DFT results

When trigonal Ga5AlP4As2 (P3m1, no. 156) (+1.6% strain applied along the [11-20] axis) is calculated with WC, the calculated Eg is 0.43 eV.